* pristine Co(0001) compared to a-SiO2 with a surface OH density of 4.1 per nm², initial uptake of bis(tert-butylimido)bis(dimethylamido)molybdenum with no inhibitor, partial pressure of the precursor: 10 Pa: transition-state theory on optB88-vdW//r2SCAN+rVV10 (no better than guessing on published processes) (remark: r2SCAN+rVV10 missed its lab check on sticking probabilities; first steps on ideal surfaces, not a film's selectivity; one patch of a glass that a learned potential made; the slab has a lower form; this approach missed its lab check on selectivity; uptake on Co(0001) may be too high; uptake on SiO2 may be too high) base-10 logarithm of the uptake rate on Co(0001) relative to SiO2 at 150 °C 0.0, base-10 logarithm of the uptake rate on Co(0001) relative to SiO2 at 250 °C 0.0, base-10 logarithm of the uptake rate on Co(0001) relative to SiO2 at 350 °C 0.0